Calculated properties

When a neutral Au-site vacancy (site 5 of 7) in orthorhombic Au12CuIn3 (Amm2) (32-atom cell) is calculated with TM, the average DOS within approximately ±0.4 eV of the Fermi level is 0.327 states/eV per atom.
When orthorhombic SnW2MoS8 (Pmm2) is calculated with r2SCAN, the average DOS within approximately ±0.4 eV of the Fermi level is 0.187 states/eV per atom.
We ran PBEsol on Hf substituting for U in UNi2In (Fm-3m) (1 in 8) and found that its average DOS within approximately ±0.4 eV of the Fermi level is 1.520 states/eV per atom.
We ran r²SCAN+SOC on tetragonal La3Ti2N6 (I4/mmm) and found that its average DOS within approximately ±0.4 eV of the Fermi level is 0.300 states/eV per atom.